1. hydrolysis of the Si–O bond in the SiO2 cluster model Si(OH)2F-OSiH3 by H2O in aqueous solution, associative route in pure H₂O, 6 explicit waters in addition to the reactants: ωB97M-V/SMD//B3LYP-D4 (remark: this method missed its lab check) electronic energy of INT3 (adduct) relative to the separated reactants -20.9 kJ mol⁻¹, electronic energy of the fourth transition state (Si–O bond breaking) with respect to the isolated reactants -19.7 kJ mol⁻¹, ΔE_elec of the product complex vs. separated reactants -42.2 kJ mol⁻¹
2. aqueous-phase scission of the zirconium–oxygen bond in Zr(OH)3-OZr(OH)3 (a molecular model for ZrO2) by H3PO4, with 2 extra explicit water molecules and 1 M etchant, route where the new group first attaches to the metal: ωB97M-V/SMD//B3LYP-D4 (remark: this method missed its lab check; includes the metal's uptake of water; the metal may hold too few waters; forms with a further bridge, which can be much lower, were left out) electronic energy of INT3 with respect to the isolated reactants, target bond still intact and a new group other than water coordinated to the metal -214.2 kJ mol⁻¹, electronic energy of the fourth transition state (Zr–O bond breaking) with respect to the isolated reactants -163.7 kJ mol⁻¹, ΔE_elec of the product complex vs. separated reactants -164.6 kJ mol⁻¹